## Sn₂GePb₅ (Cmm2)
MS-PBEl results
average DOS within approximately ±0.2 eV of the Fermi level: 0.220 states/eV per atom

## ordered NiTe₀.₂₅S₀.₇₅ (Pm), under uniaxial strain of +1.5% in the [100] direction, other dimensions fixed
rVV10 results
average DOS within approximately ±0.2 eV of the Fermi level: 0.816 states/eV per atom
E_strain: 1.315 meV per atom
stress along the uniaxial loading direction (positive for tension): 1.479 GPa

## ordered Ti₀.₂₅Zr₀.₇₅N (Pmmm)
DFT (r2SCAN) results
average DOS within approximately ±0.2 eV of the Fermi level: 0.357 states/eV per atom

## BaIr₂Ni (R3̄m)
DFT (PBEsol) results
average DOS within approximately ±0.2 eV of the Fermi level: 0.808 states/eV per atom
Fermi-surface average of v_F: 1.298 10⁵ m/s
Hill-averaged shear modulus G_H: 43.81 GPa
Hill-averaged Young's modulus: 116.1 GPa
C11: 314.4 GPa
C12: 118.3 GPa

## TaNbSi₃C₅ (P3m1), under 6 GPa pressure
r2SCAN+SOC results
remark: doubtful: the average over energy may be far from the value at the Fermi level itself, and can even change the other way
average DOS within approximately ±0.2 eV of the Fermi level: 0.311 states/eV per atom

## Hf4ZnC2S (P-6m2), on the lattice of Hf4ZnN2S
hybrid DFT (HSE06) results
average DOS within approximately ±0.2 eV of the Fermi level: 0.341 states/eV per atom

## Sn₂AsI (R3̄m)
r2SCAN+rVV10+SOC results
average DOS within approximately ±0.2 eV of the Fermi level: 0.101 states/eV per atom

## TiTe₂ (titanium ditelluride) (P6₃mc), (0001) in-plane biaxial strain of +1.5%
rVV10 results
average DOS within approximately ±0.2 eV of the Fermi level: 0.544 states/eV per atom
E_strain: 3.264 meV per atom
average in-plane stress (tensile positive): 1.114 GPa

## 1T-niobium ditelluride, under 0.5 GPa pressure
HSE06+D3(BJ) results
average DOS within approximately ±0.2 eV of the Fermi level: 0.489 states/eV per atom
Fermi-surface average of v_F: 5.939 10⁵ m/s

## AlLa (Pm-3m)
WC results
average DOS within approximately ±0.2 eV of the Fermi level: 0.456 states/eV per atom
Fermi-surface average of v_F: 4.060 10⁵ m/s

## SrAuZnSi₂ (I4̄m2)
HSE12s results
average DOS within approximately ±0.2 eV of the Fermi level: 0.187 states/eV per atom
Hill-averaged shear modulus G_H: 55.00 GPa
Hill-averaged Young's modulus: 134.5 GPa
C11: 149.1 GPa
C12: 34.02 GPa
C13: 50.04 GPa

## PtZn₂ (P3̄m1)
vdW-DF3-opt1 results
average DOS within approximately ±0.2 eV of the Fermi level: 0.417 states/eV per atom